Computed values

amorphous SiO2 with 4.1 OH per nm², C atom (in C11H24N3Zr; bonded to H, 2 C and Zr; one of 5 alike) of reacted ZrCp(NMe2)3 (turned into C11H24N3Zr (with H from the slab, on O)), coverage 0.69 per nm²
functional: r2SCAN ΔSCF on r2SCAN+rVV10 geometries
remark: its lab check passed, but had no case like this; one small patch, and a learned potential made the glass; the surface is metastable, as it has a lower form; other products may be lower
C 1s XPS peak position on a binding-energy scale zeroed at the adsorbate-free surface's vacuum level and calibrated with one measured line: 289.73 eV

a-Al2O3/a-InGaZnO4 stack, O atom (bonded to 2 Zn at 2.03 to 2.08 Å and 2 In at 2.11 to 2.14 Å; 7.0 Å into the amorphous InGaZnO4 from the interface) in a stack
functional: r2SCAN ΔSCF on HSE06 geometries
remark: atoms' shifts narrowly missed their lab check; one small model of the interface
O 1s XPS peak shift towards higher binding energy from the average position inside the amorphous InGaZnO4: -0.34 eV

mixed H/I-terminated Si(111), made from the one-H-per-top-Si-atom surface by replacing 5.2 H per nm² with I, 1.15 nm² cell
functional: rev-vdW-DF2//r2SCAN+rVV10
remark: r2SCAN+rVV10 missed its lab check on level shifts
ΔE_vac vs. the unmodified surface (referenced to the potential deep in the slab): 0.35 eV

a-InGaZnO4 (cooling rate 270 K/ps), O atom (bonded to 1 In and 2 Ga; to 2 In and 2 Ga without the defect; 3.28 Å from the defect) at interstitial H (charge -1; as a hydroxyl; nearest metals Zn at 2.4 Å, Ga at 2.4 Å, Ga at 2.5 Å, In at 2.7 Å and Zn at 2.7 Å)
functional: HSE06 on r2SCAN geometries
remark: such values missed their lab check; a learned potential made the glass; the structure isn't a minimum in HSE06; it may ionize in a larger cell; metals trap two of the electrons, and in HSE06 such forms are almost never as stable as charge +1
¹⁷O quadrupole coupling constant (C_Q): 3.62 MHz

AlN(0001), with NH2 on three in four of the top Al atoms and NH3 on the rest, bis(2,4-dimethylpentadienyl)ruthenium adsorbed, 1.00 nm² cell
functional: ωB97M-V//r2SCAN+rVV10
remark: not checked against measurements; the polar slab has an unscreened field
energy change on adsorption of the intact molecule (negative if bound): -0.85 eV

amorphous Ga-Zn oxide (Ga:Zn = 1:5), Ga atom (bonded to 4 O; 3.26 Å from the defect) at an O vacancy (charge 0; the missing O was bonded to 1 Ga and 2 Zn; nearest metals Ga at 1.6 Å, Zn at 1.6 Å, Zn at 1.7 Å, Zn at 3.2 Å and Ga at 3.3 Å)
functional: r2SCAN
remark: not checked against measurements; a learned potential made the glass; with the core hole its sign may differ
Ga 1s BE shift (initial state only) vs. mean Ga BE of the defect-free film: 0.18 eV
initial-state ΔBE(Ga 1s) vs. the same atom without the defect: 0.05 eV

(131) twin boundary of C54 TiSi2 with an interstitial B atom, most stable interstitial site, one solute atom per 0.73 nm², with a the shortest axis and c the longest
functional: r2SCAN
remark: not checked against measurements
segregation energy referenced to an interstitial site in bulk TiSi2 (negative values favor segregation): -0.32 eV

gaseous MgCpBr⁺, doublet, cation of: bromo(cyclopentadienyl)magnesium
functional: ωB97X-D3(BJ)
zero-point energy EZP: 2.234 eV

electron-attachment-induced fragmentation of vapor-phase SeO2F2 into SeO2F⁻ and neutral F
functional: PBE0-D3(BJ)//ωB97X-D3(BJ)
remark: not checked against measurements
0 K thermochemical limit for the reaction: -0.99 eV

the reaction cyclo[CH(SiCl2)CHCHCHCH]* → (Cp)* + SiCl2* on Si-terminated TiSi(210) (axes b < c < a)
functional: rev-vdW-DF2
remark: the saddle has no imaginary mode on a rigid slab; the saddle is mainly another motion than the bond's breaking
breaking Si-C bond distance at the TS: 1.99 Å
Bader charge on the adsorbate in the transition state (net): -0.97 e
ZPE correction to the forward barrier: -0.01 eV

surface reaction Al(C2H5)(CH3O)_ads → Al(CH3O)_ads + C2H5_ads on Al3Ta(110), Al termination
functional: rev-vdW-DF2
remark: this method puts whole depositions too far uphill
reaction energy with each species adsorbed separately: 0.84 eV

polar orthorhombic (Pca21) HfO2 with uncompensated vacancies on 3.12% of the O sites, (001) film at +2% biaxial strain, Hf32O62 cell
functional: r2SCAN+rVV10
volume/cation: 33.87 Å³
mean polar shift of the anions from ideal fluorite positions: 0.285 Å
(σxx + σyy)/2 with z along the plane normal, tensile positive: 8.7 GPa

Si-N bond breaking by HF(aq) plus H3O⁺(aq) in SiCN modeled as a Si(CH3)(OH)2-NHSiH3 cluster, 3 further explicit waters, etchant at 1 mol/L, its parts already together, associative path
functional: LC-ωPBE-D3(BJ)/SMD//B3LYP-D4
remark: this method missed its lab check; in ωB97M-V/SMD it lies below a neighboring minimum, so is no barrier from that side
ΔG‡(TS2, H transfer) measured from the separated reactants at 25 °C: -4.8 kJ mol⁻¹
Gibbs free energy change from the isolated reactants to the third transition state (coupled Si-N cleavage and H transfer) at 25 °C: -0.5 kJ mol⁻¹

the reaction Ru(CH3)(Cp)* → Ru(Cp)* + CH3* on Ru(0001)
functional: rev-vdW-DF2
remark: this method missed its lab check; no saddle, as the path falls straight to the products
E_max(proposed path) − E(adsorbed reactant): 0.34 eV

amorphous HfO2 surface bearing 6.7 OH groups per nm², reaction O-H* + Ti(NMe2)4 → O-Ti(NMe2)3* + HNMe2 (Ti(NMe2)4 = tetrakis(dimethylamido)titanium), 1.19 nm² cell
functional: r2SCAN+rVV10
remark: one patch of a glass that a learned potential made; other bonds change too
H–N separation at the saddle point for the bond that forms: 1.29 Å
Ti–O separation at the saddle point for the bond that forms: 3.22 Å
dTS(O–H) of the bond cleaved in the reaction: 1.20 Å
dTS(Ti–N) of the bond cleaved in the reaction: 2.04 Å
lower limit on the imaginary-mode wavenumber at the TS: 711 cm^-1
ΔZPE‡ relative to the separated reactants: 0.06 eV

SiCO glass without hydrogen (carbon content 9 at.%, represented by Si42C10O64), one Cl2 molecule, at one cell's bottleneck, in a ring of 7 Si and 7 O atoms, centred 2.24 Å from the nearest atom of the undisturbed glass, closest contact Cl to O 2.63 Å
functional: r2SCAN+rVV10
remark: not checked against measurements; the glass is a bond-switching model; for the intact gas, which may also react with the glass
Ea for permeation (highest transition state on the easiest route through the glass vs. the free gas): 1.81 eV
diffusion energy barrier ΔE_diff (top of the easiest pathway through the glass, with the lowest-energy site as zero): 2.47 eV
ZPVE contribution to the permeation energy barrier: 0.05 eV